First-principles data

DFT-PBEsol predicts that double perovskite Ca2InTaO6 has a net magnetic moment μ of 0.0 μB per atom.
r2SCAN+rVV10 gives the mercury beryllium selenide Hg3BeSe4 (I-42m, No. 121) a volume per atom of 25 Å3/atom.
r2SCAN+rVV10 predicts that Sc5SbSe4 (Immm, No. 71) has a ρλ figure of merit of 13.7 10⁻¹⁶ Ω m², a product of bulk resistivity and mean free path along the most favourable axis of 11.1 10⁻¹⁶ Ω m², a resistivity times electron mean free path along the axis where the product is largest of 17.5 10⁻¹⁶ Ω m² and a net transport spin polarization along the majority-spin direction of 0.00 %.
DFT-r2SCAN predicts that α-Ga4GeO8 (C2/m, No. 12) has a κ_lat along the a axis at room temperature from the phonon Boltzmann equation in r2SCAN of 9.35 W m-1 K-1, a phonon thermal conductivity along b at room temperature from r²SCAN Boltzmann transport calculations of 22.59 W m-1 K-1, a c-axis lattice thermal conductivity at room temperature from the Boltzmann transport equation with r2SCAN of 12.29 W m-1 K-1, a κ-weighted median phonon MFP (r2SCAN, BTE, 300 K) of 56.4 nm, a r2SCAN-BTE orientationally averaged lattice thermal conductivity at room temperature in the isotopically pure limit of 15.22 W m-1 K-1 and a 4-phonon to total scattering rate ratio for heat-carrying modes (phonon BTE, r2SCAN, 300 K) of 4.2 %.
DFT-HSE06 gives the sodium iron aluminum hydride NaFeAlH6 (P312, No. 149) a theoretical minimum direct band gap of 3.50 eV.
DFT-r2SCAN gives the scandium zirconium arsenide ScZrAs2 (R-3m, No. 166) a mass per unit volume of 5.84 g/cm3, a formation energy with respect to competing phases of 14 meV/atom, a cohesive energy (E_coh) of 5.32 eV/atom and a DOS at the Fermi level of 0.43 per eV per atom.
Boltzmann equation in the hybrid HSE06 predicts that the calcium lutetium oxide CaLu2O4 (Pnma, No. 62) has a relative weight of the Wigner coherence term in κ_lat at room temperature (BTE with the HSE06 hybrid functional) of 19.00 %, a ratio of largest to smallest principal lattice thermal conductivity at room temperature from the phonon Boltzmann equation at the HSE06 level of 2.58, a lattice contribution to the thermal conductivity at room temperature, minimized over direction (Boltzmann equation, HSE06 hybrid functional) of 1.72 W m-1 K-1, a phonon ⟨Γ/ω⟩ at room temperature (HSE06, BTE) of 4.50 %, an average κ_L at room temperature (HSE06, BTE) of 2.66 W m-1 K-1 and a HSE06 mean lattice thermal conductivity κ_lat at room temperature including boundary scattering in 20 nm grains of 1.74 W m-1 K-1.
DFT-r2SCAN predicts that Cu2ZnGeSeS3 (Cm, No. 8) has a volume per atom of 19 Å3/atom.